Within BEEF-vdW, the (100) surface of MgHf2In3 (Cmmm) (6.2 Å film) is found to have a density of states within about 0.2 eV of the Fermi level of 0.760 states/eV per atom.
tetragonal Ti<sub>2</sub>Co<sub>2</sub>Pd(100) (P4/mbm, no. 127) (t<sub>film</sub> = 10.1 Å) was studied in BEEF-vdW, where its density of states within about 0.2 eV of the Fermi level equals 1.036 states/eV per atom.
The (110) surface of Ti4NiZn (P4/mmm) (8.4 Å film) was studied in r2SCAN, where its density of states within about 0.2 eV of the Fermi level equals 0.829 states/eV per atom and its largest spin moment on one atom equals 1.157 μB.
rhombohedral SrCaPtAl(11-20) (R3m, no. 160) (t<sub>film</sub> = 8.6 Å) was studied in r2SCAN (remark: doubtful), where its density of states within about 0.2 eV of the Fermi level equals 0.740 states/eV per atom.